Formula	Case	Functional	Remark	Mean effective coordination number of Ga	Mean bond length of Ga [Å]	Mean Bader charge of Ga [e]	Shortest distance from Ga to Ga [Å]	Shortest distance from Ga to O vacancy [Å]	Mean change in the bond vectors far from the dopants [Å]
unsupported (100) nanosheet comprising 6 cationic layers of orthorhombic Pca21-Hf₀.₅Zr₀.₅O₂	polar axis c, Hf and Zr in alternate planes, 1×2 cell, bare, doped with 2 Ga for Hf and 1 O vacancy per 51 Å² cell, dopants in the second cation layer at the face with the lower vacuum level before doping	r²SCAN+rVV10	not checked against measurements; the doped film is only metastable	3.95	1.858	1.92	4.79	2.61	0.13